Si vacancy near the SiO2/Si0.5Ge0.5(001) interface (Si0.5Ge0.5 strained to Si), 7.9 Å from interface 1 on the Si0.5Ge0.5 side, at a site with 2 Ge and 2 Si nearest neighbours
functional: r2SCAN meta-GGA
remark: one site in one model; the same calculation in HSE06 missed its lab check
energy of the 0/-1 transition level relative to the valence-band edge of Si0.5Ge0.5: 0.03 eV
energy of the -1/-2 transition level relative to the valence-band edge of Si0.5Ge0.5: 0.33 eV